First-principles data

Compound; Space group; Case; Functional; Result
Rb3Au3Sb2; No. 166; -; an independent-particle absorption spectrum (r2SCAN, shifted to HSE06's gap); "ε_∞ (IPA) 8.36; spread of the absorption onset energy E_onset between polarisations 0.14 eV; calculated blueshift of the optical absorption onset from the electronic band gap 0.46 eV"
Sn3I8Cl12; C2; -; r2SCAN+rVV10 with independent particles and HSE06's gap; "ε_∞ (IPA) 5.22; spread of the absorption onset energy E_onset between polarisations 0.64 eV; theoretical maximum solar cell efficiency for a film 500 nm thick 12.0 %; abs. coeff. (589 nm) 0.00 per μm"
ScAlCO; No. 166; gap: HSE06, wavelength: 589, thickness: 500; r2SCAN with independent particles and HSE06's gap; ε_∞ (IPA) 6.85
CaSnSiS4; Pnma; -; r2SCAN+rVV10 with independent particles and HSE06's gap; "ε_∞ (IPA) 5.81; Abbe's number 10.9; spread of the absorption onset energy E_onset between polarisations 0.04 eV; theoretical maximum solar cell efficiency for a film 500 nm thick 1.9 %; abs. coeff. (589 nm) 0.00 per μm"